{"formula": "amorphous Si3N4 with 4.3 NH2 and 4.3 NH per nm²", "case": "reaction Mo(CO)6 → Mo(CO)5* + CO at a full inhibitor layer of pivalic acid (bound by tBuCOOH + NH2* → C5H9O2* + NH3; 3.4 per nm²), less one molecule per cell,, 1.16 nm² cell", "xc": "ωB97M-V//r2SCAN+rVV10", "remark": "not checked against measurements; its edge-sharing tetrahedra may be unusually reactive; one patch of a glass that a learned potential made; the slab has a lower form", "transition-state energy relative to the separated reactants [eV]": 0.90, "ΔE‡ (from the adsorbed state) [eV]": 1.56, "inhibitor-induced shift in transition-state energy (inhibited minus uninhibited surface, each at its best site) [eV]": 0.33, "reaction energy before product desorption, relative to the separated reactants [eV]": 0.17, "energy of the separated products relative to the separated reactants [eV]": 0.18}
{"formula": "Ru(0001) (clean surface)", "case": "reaction Hf(NO3)4 → HfN4O12* (with its ring open) at a full inhibitor layer of butanethiol (bound by BuSH → C4H9S* + ½ H2; 5.7 per nm²), supercell area of 1.57 nm²", "xc": "r2SCAN+rVV10", "remark": "not checked against measurements; an unconfirmed saddle; the inhibitors move aside, over an unknown barrier", "transition-state energy relative to the separated reactants [eV]": 1.61}
{"formula": "amorphous SiO₂ with 4.1 OH/nm²", "case": "reaction O-H* + HfCp2Cl2 → O-Hf(C5H5)2Cl* + HCl (HfCp2Cl2 = dichlorobis(cyclopentadienyl)hafnium) at a full inhibitor layer of (dimethylamino)trimethylsilane (bound by SiMe3(NMe2) + H* → SiC3H9* + C2H7N; 2.8 per nm²), less one molecule per cell,, supercell area of 1.45 nm²", "xc": "rev-vdW-DF2//r2SCAN+rVV10", "remark": "not checked against measurements; one patch of a glass that a learned potential made; the slab has a lower form", "transition-state energy relative to the separated reactants [eV]": 0.80, "ΔE‡ (from the adsorbed state) [eV]": 1.56, "inhibitor-induced shift in transition-state energy (inhibited minus uninhibited surface, each at its best site) [eV]": 1.09, "reaction energy before product desorption, relative to the separated reactants [eV]": 0.73, "energy of the separated products relative to the separated reactants [eV]": 1.04}
{"formula": "Cu(111) (clean surface)", "case": "reaction [C5H9O2]* + Hf(NMe2)4 → NMe2* + [C5H9O2]Hf(NMe2)3* (Hf(NMe2)4 = tetrakis(dimethylamido)hafnium) at a full inhibitor layer of pivalic acid (bound by tBuCOOH → C5H9O2* + ½ H2; 3.4 per nm²), supercell area of 1.48 nm²", "xc": "rev-vdW-DF2//r2SCAN+rVV10", "remark": "not checked against measurements; from a constrained structure, not a true saddle", "transition-state energy relative to the separated reactants [eV]": 1.88, "ΔE‡ (from the adsorbed state) [eV]": 2.40}